First-principles data

[r2SCAN] Al5N3As2 (R3m) (remark: doubtful: this method may have relaxed the cell to another structure than the given one): atomic volume = 15 A^3/atom
[r2SCAN+SOC] Ti4RhPd (P4/mmm): average DOS within approximately ±0.2 eV of the Fermi level = 0.619 states/eV per atom
[r2SCAN+SOC] LaPdZn₂Si (#107): heat of formation = -0.7 eV/atom
[PET-OMat-S (machine-learned potential)] ilmenite nickel titanate (remark: not the ground state): wavenumber of the lowest-lying optical phonon at the Brillouin zone centre (negative if imaginary) = 182.2 cm⁻¹
[LDA] NbAuAl (#107): calculated band gap = 0.0 eV
[DD-RSH-CAM] Ba2HfZrO6 (P4/mmm), -2.4% biaxial strain in the (001) plane, other dimensions held: calculated smallest direct gap = 6.048 eV
[r2SCAN] Ba2InO4 (I4/mmm) (remark: doubtful): bulk resistivity at room temperature = 83 micro-ohm cm
[vdW-DF-cx] Ta₂V₂CN₃ (#25): calculated band gap = 0.0 eV
[SCAN] Al5InAs6 (P-31m), -3% uniaxial strain along [1-100], other dimensions held: average DOS within approximately ±0.4 eV of the Fermi level = 0.263 states/eV per atom
[r2SCAN] In₂AlGaS₄ (#5): atomic volume = 25 A^3/atom
[LDA] CsGaSbH (#156): wavenumber of the lowest-lying optical phonon at the Brillouin zone centre (negative if imaginary) = 66.61 cm⁻¹
[r2SCAN] YScAg₃ (#63): avg. distance from Y to its 14 NNs = 3.226 angstrom
[MACE-MPA-0 (machine-learned potential)] Hf2Ti2As (P-3m1): atomic volume = 20 A^3/atom
[LDA] V₄Ni (#12), ε_biax = +1.5% in the (001) plane: average DOS within approximately ±0.2 eV of the Fermi level = 1.095 states/eV per atom
[HSE06+BSE] c-boron nitride, strained +0.75% in shear between [110] and [001]: real part of the complex refractive index at 589 nm with excitonic effects = 2.243; vs lab value: unstrained BN (zinc blende, F-43m): refractive index = 2.1 (300 K, infrared)
[TPSS] Ga4AlP2Sb3 (Cm) (remark: doubtful: it includes the strain energy of another functional's geometry): heat of formation = -0.2 eV/atom